Task: estimate the PBE0-D3(BJ)/SMD//B3LYP-D4 with no outer waters result for the aqueous conversion of [ZrF4(H2O)4] (dodecahedral, singlet) to [ZrF4(H2O)2] (octahedral, singlet) (water in the balanced reaction taken as liquid) (remark: not checked against measurements).
Answer: ΔG° at 25 °C -37.6 kJ mol⁻¹

Task: estimate the r2SCAN-D4/SMD//B3LYP-D4 with no outer waters result for the aqueous conversion of [Bi(C3H4N2)(OH)(H2O)5]²⁺ (distorted pentagonal bipyramidal, singlet, ligand bound by 1 ring N, protonated at ring N) to [Bi(C3H4N2)(OH)(H2O)3]²⁺ (square pyramidal, singlet, ligand bound by 1 ring N, protonated at ring N) (balanced by liquid water; ligand, in any protonation state: imidazole) (remark: not checked against measurements).
Answer: ΔG° at 25 °C -8.3 kJ mol⁻¹